Simulation summary

An O atom (bonded to 2 In, 1 Ga and 1 Zn; to 1 In, 1 Ga and 2 Zn without the defect; 3.31 Å from the defect) at interstitial H (charge -1; as a hydroxyl; nearest metals Zn at 2.5 Å, In at 2.6 Å, In at 2.6 Å, Zn at 2.9 Å and Ga at 3.0 Å) in amorphous In-Ga-Zn oxide (In:Ga:Zn = 2:2:1) was studied in LAK on r2SCAN geometries (remark: such values missed their lab check; a learned potential made the glass; metals trap two of the electrons, and in HSE06 such forms are almost never as stable as charge +1; includes a lasting rearrangement of the glass), where its oxygen-17 quadrupolar coupling C_Q equals -2.86 MHz. adsorbed BCl₂ on Rh(111) was studied in rev-vdW-DF2, where its minimum bond length from adsorbed-species chlorine to surface rhodium equals 2.59 angstrom, its minimum bond length from adsorbed-species boron to surface rhodium equals 2.08 angstrom and its r(Cl–B) within the adsorbate equals 1.85 angstrom. Within HSE06, Se on the O site in rutile TiO₂ is found to have a shortest Se–O bond length, q = +6 of 1.69 angstrom, a distance of the Se atom from the lattice site, charge +6 of 1.59 angstrom, a shortest Se–O bond length, q = +4 of 1.72 angstrom, a distance of the Se atom from the lattice site, charge +4 of 1.52 angstrom, a shortest Se–Ti bond length, q = 0 of 2.38 angstrom and a distance of the Se atom from the lattice site, charge 0 of 0.52 angstrom. Within DD-r2SCAN, Cr on the Al site in sapphire (Al₂O₃) (lowest-energy configuration for each charge state) (remark: the supercell may bias an open shell's anisotropy; not checked against measurements) is found to have a slope of defect formation energy vs. (001) biaxial tensile strain, charge state +1, Fermi level at VBM of 32 meV/% and a slope of defect formation energy vs. tensile strain, uniaxial stress along [100], charge +1, Fermi level at the valence band edge of 11 meV/%. the asymmetric Σ3 (552)/(112)[1-10] tilt grain boundary in CsCl-type RhAl was studied in r2SCAN + Landauer transport (remark: this method missed its lab check on pure metals' clean boundaries), where its RA product equals 2.73 fΩ m², its R̄ (incident from (552) grain) equals 53.0 %, its R̄ (incident from (112) grain) equals 54.2 % and its specific Landauer conductance (per unit area) equals 0.1963 ×10¹⁵ S/m². Within CCSD(T)//ωB97X-D3(BJ), Br⁻ formation from gaseous MoO₂Br₂ by electron-induced ion-pair dissociation, leaving MoO₂Br⁺ (remark: not checked against measurements; some of this molecule's thresholds have a large triples correction) is found to have an Eth (thermochemical, 0 K) of 9.47 eV. Zr on the Si site in β-Si₃N₄ in P6₃/m (charge -1, spin 1/2, about Cs symmetry, nucleus: Si with 4 N at 1.73 to 1.74 Å, 4.59 Å from the atom with the most spin) was studied in DD-PBE0 on HSE06 geometries (remark: the isotropic part lacks core polarization), where its ²⁹Si Fermi contact term equals -50.0 MHz and its ²⁹Si anisotropic hyperfine parameter b (with A∥ = a + 2b) equals -2.83 MHz. Within r2SCAN, Hf on In's site next to Li on Zn's site in InGaZnO4 in P2/m (Ga and Zn ordered in rows, charge 0, on the In site with 6 O at 2.17 to 2.23 Å) is found to have a Q_Ga (Bader, single atom at r = 4.5 Å from the defect centre) of 1.93 e, a Q_Zn (Bader, single atom at r = 4.5 Å from the defect centre) of 1.34 e and a Q_O (Bader, single atom at r = 5.9 Å from the defect centre) of -1.31 e. Within B3LYP-D4/C-PCM, the second transition state in the aqueous cleavage of the Si-N bond of Si(OH)3-N(SiH3)2 (a cluster model of silicon nitride) by HF with H3PO4 (3 further explicit waters, etchant at 1 mol/L, its parts already together, associative path; at this point: 2 H transfers) is found to have a d(Si–N) for the bond to the leaving group of 1.753 angstrom and an imaginary-mode frequency νi (magnitude) of 580 cm^-1. Within scalar-relativistic r2SCAN, an isolated neutral Mg–Bi atom pair (for the lowest-energy unrestricted determinant found) is found to have an expectation value of S² at a separation of 2 Å of 0.79, an expectation value of S² at a separation of 2.2 Å of 0.81, an expectation value of S² at a separation of 2.4 Å of 0.83 and an expectation value of S² at a separation of 2.6 Å of 3.76. Within r2SCAN, an O atom (bonded to 2 Ga and 1 Zn; 3.15 Å from the defect) at an O vacancy (charge +2; the missing O was bonded to 2 In and 2 Zn; nearest metals Zn at 2.1 Å, In at 2.4 Å, In at 2.5 Å, Zn at 2.5 Å and In at 3.2 Å) in amorphous InGaZnO_x (In/Ga/Zn molar ratio 3/1/2) (remark: not checked against measurements; a learned potential made the glass; without the cell's charged background, about 0.2 eV higher per unit of positive charge; with the core hole its sign may differ) is found to have an O 1s XPS binding energy shift (initial-state approximation) referenced to the mean of all O sites in the defect-free film of 0.20 eV and a ΔEB(O 1s, initial state) with respect to the same site in the defect-free cell of 0.08 eV. the gas-phase dissociative ionization e⁻ + RuH(PF3)4 → RuH(PF3)3 + PF3⁺ + 2 e⁻ was studied in r2SCAN-D4//ωB97X-D3(BJ) (remark: not checked against measurements), where its Eth (thermochemical, 0 K) equals 12.92 eV.